DFT results

| crystal | system | theory | remark | result |
|---|---|---|---|---|
| adsorbed N(CH3)2 on the Al-terminated (001) surface of θ-CuAl2 | 1.46 nm² cell | rev-vdW-DF2 | not checked against measurements | adsorbate formation energy, averaged over all adsorbates at 0.7/nm², with respect to CH4(g), NH3(g) and H2(g) 0.85 eV; adsorbate formation energy, averaged over all adsorbates at 1.4/nm², with respect to CH4(g), NH3(g) and H2(g) 0.87 eV; adsorbate formation energy, averaged over all adsorbates at 2.1/nm², with respect to CH4(g), NH3(g) and H2(g) 0.87 eV; adsorbate formation energy, averaged over all adsorbates at 2.7/nm², with respect to CH4(g), NH3(g) and H2(g) 0.91 eV; adsorbate formation energy, averaged over all adsorbates at 3.4/nm², with respect to CH4(g), NH3(g) and H2(g) 0.92 eV; adsorbate formation energy, averaged over all adsorbates at 4.1/nm², with respect to CH4(g), NH3(g) and H2(g) 0.95 eV |
| monoclinic P21/c ZrO2 with 6.25% cation-site Mg doping and 3.12% of O sites vacant for charge compensation | clamped to the polar phase's (001) plane at -2% biaxial strain, in its own lowest orientation, one quasi-random Zr30Mg2O62 cell | DFT (PBEsol) | not checked against measurements | minimum pseudocubic lattice parameter 4.955 Å; intermediate pseudocubic lattice parameter 5.123 Å; longest pseudocubic axis 5.378 Å |